1. amorphous As12Ga8Se80: r²SCAN+rVV10 (remark: a learned potential made the glass) density 4.391 g/cm³, Young's modulus 14.9 GPa, mean coordination 2.33, mean bond length 2.397 Å, formation energy -0.0699 eV/atom
2. amorphous Al60Zr20Pb13Ta7 oxide: r²SCAN+rVV10 (remark: a learned potential made the glass) density 4.923 g/cm³, Young's modulus 105 GPa, mean coordination of the cations 5.01, mean bond length 1.994 Å, formation energy -3.10 eV/atom
3. amorphous Si–P–Li–O (24.3 at.% Si, 6.2 at.% P, 3.8 at.% Li and 65.8 at.% O): r²SCAN with HSE06's shift (remark: a learned potential made the glass) theoretical Tauc gap 7.64 eV, refractive index at 633 nm 1.472
4. amorphous B–Al–Si–O–N (20.4 at.% B, 14.3 at.% Al, 8.7 at.% Si, 31.2 at.% O and 25.5 at.% N): r²SCAN+rVV10 (remark: a learned potential made the glass) density 2.500 g/cm³, Young's modulus 119 GPa, mean coordination of the cations 3.58, mean bond length 1.639 Å, formation energy -1.96 eV/atom
5. amorphous GeSeS (atomic ratio Ge:Se:S = 32:32:36): r2SCAN meta-GGA (remark: a learned potential made the glass) static dielectric constant 6.91
6. amorphous SiTe (atomic ratio Si:Te = 27:73): r²SCAN+rVV10 (remark: a learned potential made the glass) density 4.573 g/cm³, Young's modulus 15.6 GPa, mean coordination 2.58, mean bond length 2.579 Å, formation energy 0.0317 eV/atom
7. amorphous La–Ti–O (22.2 at.% La, 14.8 at.% Ti and 63 at.% O): r²SCAN+rVV10 (remark: a learned potential made the glass) density 5.498 g/cm³, Young's modulus 88.5 GPa, mean coordination of the cations 6.48, mean bond length 2.311 Å, formation energy -3.63 eV/atom
8. amorphous Ta–Ti–Ba–O (22.9 at.% Ta, 4.6 at.% Ti, 3.1 at.% Ba and 69.5 at.% O): r2SCAN meta-GGA (remark: a learned potential made the glass) static dielectric constant 20.3
9. amorphous Ni57Co27B16: r2SCAN meta-GGA (remark: a learned potential made the glass) density 8.525 g/cm³, mean coordination 12.2, mean bond length 2.404 Å, formation energy 0.0166 eV/atom
10. amorphous Si62Mg17Y11Al10 oxynitride with 20% N: r²SCAN with HSE06's shift (remark: a learned potential made the glass) theoretical Tauc gap 5.45 eV, refractive index at 633 nm 1.697
11. amorphous CoTaNi (atomic ratio Co:Ta:Ni = 67:19:14): r2SCAN meta-GGA (remark: a learned potential made the glass) density 11.21 g/cm³, mean coordination 12.4, mean bond length 2.585 Å, formation energy 0.0421 eV/atom
12. amorphous Hf–Y–Ta–O (28.1 at.% Hf, 3 at.% Y, 2.3 at.% Ta and 66.6 at.% O): r²SCAN+rVV10 (remark: a learned potential made the glass) density 8.932 g/cm³, Young's modulus 146 GPa, mean coordination of the cations 6.40, mean bond length 2.121 Å, formation energy -3.69 eV/atom
13. amorphous AsSbTe (atomic ratio As:Sb:Te = 23:24:53): HSE06 hybrid DFT (remark: a learned potential made the glass) theoretical gap without tail states 1.23 eV
14. amorphous Hf57Mg43 oxide: r²SCAN with HSE06's shift (remark: a learned potential made the glass) theoretical Tauc gap 5.55 eV, refractive index at 633 nm 1.947
15. amorphous In–Zn–Mg–Sn–O (18.6 at.% In, 9.3 at.% Zn, 8 at.% Mg, 6.3 at.% Sn and 57.8 at.% O): r2SCAN meta-GGA (remark: a learned potential made the glass) static dielectric constant 14.7
16. amorphous La–Hf–O (36.2 at.% La, 3.1 at.% Hf and 60.6 at.% O): r²SCAN+rVV10 (remark: a learned potential made the glass) density 6.479 g/cm³, Young's modulus 79.6 GPa, mean coordination of the cations 6.35, mean bond length 2.424 Å, formation energy -3.67 eV/atom
17. amorphous Si52H32C16 at 2.155 g/cm³: r²SCAN+rVV10 (remark: a learned potential made the glass) Young's modulus 88.8 GPa, mean bond length 2.194 Å, formation energy 0.154 eV/atom, pressure 2.7 GPa
18. amorphous Si–Y–O–N (29.9 at.% Si, 4.9 at.% Y, 61.3 at.% O and 3.9 at.% N): r²SCAN with HSE06's shift (remark: a learned potential made the glass) theoretical Tauc gap 6.07 eV, refractive index at 633 nm 1.572
19. amorphous In–Zn–O (23 at.% In, 21.2 at.% Zn and 55.8 at.% O): r²SCAN+rVV10 (remark: a learned potential made the glass) density 6.387 g/cm³, Young's modulus 101 GPa, mean coordination of the cations 4.95, mean bond length 2.091 Å, formation energy -1.67 eV/atom
20. amorphous Zr–Y–Sr–Hf–O (15.1 at.% Zr, 9.5 at.% Y, 8.7 at.% Sr, 4.5 at.% Hf and 62.2 at.% O): r²SCAN+rVV10 (remark: a learned potential made the glass) density 5.616 g/cm³, Young's modulus 115 GPa, mean coordination of the cations 6.34, mean bond length 2.278 Å, formation energy -3.66 eV/atom
21. amorphous La–Zr–Ge–O (19.4 at.% La, 14.6 at.% Zr, 2.6 at.% Ge and 63.4 at.% O): r²SCAN+rVV10 (remark: a learned potential made the glass) density 5.906 g/cm³, Young's modulus 101 GPa, mean coordination of the cations 6.51, mean bond length 2.323 Å, formation energy -3.60 eV/atom
22. amorphous SiB₀.₅₁₅ (mass density 2.258 g cm⁻³): r²SCAN+rVV10 (remark: a learned potential made the glass) Young's modulus 131 GPa, mean coordination 4.45, mean bond length 2.144 Å, formation energy 0.318 eV/atom, pressure -3.6 GPa
23. amorphous GeSbSe (atomic ratio Ge:Sb:Se = 33:33:34): r²SCAN with HSE06's shift (remark: a learned potential made the glass) refractive index at 1550 nm 4.425
24. amorphous In–Sn–Zn–Al–O (14.6 at.% In, 10.3 at.% Sn, 7.5 at.% Zn, 7.1 at.% Al and 60.6 at.% O): r2SCAN meta-GGA (remark: a learned potential made the glass) static dielectric constant 15.4